Computed values

Calculations on monoclinic Ga2S3 [Cc] with a thermal average over PBEsol's bands (fitted to HSE06's) yield an electron conductivity mass m*c from the HSE06 band structure of 0.298 m₀.

With a thermal average over PBEsol's bands (fitted to HSE06's, with spin-orbit coupling), we obtain for ferroelectric LiNbO3 [R3c] an electron conductivity mass m*c from the HSE06 band structure of 1.604 m₀.

With a thermal average over PBEsol's bands (fitted to HSE06's, with spin-orbit coupling), we obtain for tetragonal AgHg₂AlS₄ [#121] an electron conductivity mass m*c from the HSE06 band structure of 0.179 m₀.

With a thermal average over PBEsol's bands (fitted to HSE06's), we obtain for hexagonal LiBaP [#187] an electron conductivity mass m*c from the HSE06 band structure of 0.255 m₀.

Calculations on calcite lutetium borate [#167] with a thermal average over PBEsol's bands (fitted to HSE06's) yield an electron conductivity mass m*c from the HSE06 band structure of 0.476 m₀.

Calculations on tetragonal ordered Mg₀.₂Cd₀.₈S [#82] with a thermal average over PBEsol's bands (fitted to HSE06's) yield an electron conductivity mass m*c from the HSE06 band structure of 0.213 m₀.

With a thermal average over PBEsol's bands (fitted to HSE06's, with spin-orbit coupling), we obtain for trigonal ZrGe₂O₆ [#162] (carriers: electrons) an electron conductivity mass m*c from the HSE06 band structure of 1.014 m₀.

With a thermal average over PBEsol's bands (fitted to HSE06's), we obtain for InSiO3 [P-31m] an electron conductivity mass m*c from the HSE06 band structure of 0.364 m₀.

Calculations on CdGaAlS4 [I-4] with a thermal average over PBEsol's bands (fitted to HSE06's) yield an electron conductivity mass m*c from the HSE06 band structure of 0.262 m₀.

Calculations on trigonal barium zincate (BaZnO₂) [#152] with a thermal average over PBEsol's bands (fitted to HSE06's) yield an electron conductivity mass m*c from the HSE06 band structure of 0.405 m₀.

With a thermal average over PBEsol's bands (fitted to HSE06's), we obtain for orthorhombic BaCdS₂ [#62] an electron conductivity mass m*c from the HSE06 band structure of 0.334 m₀.

Calculations on CaAl2P2 [P63/mmc] with a thermal average over PBEsol's bands (fitted to HSE06's) yield an electron conductivity mass m*c from the HSE06 band structure of 0.372 m₀ and a hole conductivity effective mass (HSE06 bands) of 0.269 m₀.

Calculations on tetragonal strontium tungstate (carriers: electrons) with a thermal average over PBEsol's bands (fitted to HSE06's, with spin-orbit coupling) (remark: not converged) yield an electron conductivity mass m*c from the HSE06 band structure of 3.370 m₀.

Calculations on tetragonal AgZn₂AlO₄ [#121] with a thermal average over PBEsol's bands (fitted to HSE06's) yield an electron conductivity mass m*c from the HSE06 band structure of 0.312 m₀.

Calculations on β-gallium nitride (carriers: electrons) with a thermal average over PBEsol's bands (fitted to HSE06's) yield an electron conductivity mass m*c from the HSE06 band structure of 0.201 m₀.

With a thermal average over PBEsol's bands (fitted to HSE06's), we obtain for monoclinic sodium orthoantimonate (Na₃SbO₄) [#13] an electron conductivity mass m*c from the HSE06 band structure of 0.413 m₀.